DFT results

ScGeSi (space group Cmcm), face: (0 1 0) by r2SCAN+rVV10 => γ_(010) for the most stable termination 1.14 J/m^2, WF of the (010) termination with the lowest surface energy 4.44 eV
Ca2AgSi2 (space group C2/m), face: (0 1 0) by r2SCAN => γ_(010) for the most stable termination 1.01 J/m^2
NbMnB$_{3}$ (space group Cmcm), face: (0 1 0) by r2SCAN => γ_(010) for the most stable termination 2.11 J/m^2, WF of the (010) termination with the lowest surface energy 3.49 eV
MoAl$_{2}$ (space group Cmcm), face: (0 1 0) by r2SCAN => γ_(010) for the most stable termination 1.83 J/m^2, WF of the (010) termination with the lowest surface energy 4.38 eV
CaCuGe$_{2}$ (space group Cmcm), face: (0 1 0) by r2SCAN => γ_(010) for the most stable termination 0.70 J/m^2, WF of the (010) termination with the lowest surface energy 2.11 eV
SrPdGa3 (space group Cmcm), face: (0 1 0) by r2SCAN => γ_(010) for the most stable termination 0.81 J/m^2, WF of the (010) termination with the lowest surface energy 2.22 eV
ZrGe$_{2}$ (space group Cmcm), face: (0 1 0) by r2SCAN => γ_(010) for the most stable termination 1.23 J/m^2, WF of the (010) termination with the lowest surface energy 5.23 eV
ScMg$_{2}$Ag (space group Cmcm), face: (0 1 0) by r2SCAN => γ_(010) for the most stable termination 0.82 J/m^2, WF of the (010) termination with the lowest surface energy 3.55 eV